First-principles data

* Re4Sb2Se11 (P1): HSE06 computed least direct gap 1.27 eV, computed band gap with spin-orbit coupling 1.12 eV
* GdCu₃O₃ (No. 204): r2SCAN (remark: the magnetic order is undecided) largest atomic moment 6.87 μB, magnetisation 0.43 T, lead of parallel spins over the best other order -1 meV per magnetic atom